crystal	space group	system	method	remark	result
Mo2Ru4CuAl	R-3m	neutral Mo-on-Ru antisite (8-fold site), 32-atom cell, from the pure elements	r2SCAN meta-GGA	-	defect formation energy 0.79 eV
Ni7Zn3	C2/m	(110) surface, 10.3 Å film	HSE12s	doubtful: it includes the strain energy of another functional's geometry	surface energy per unit area 0.46 J/m²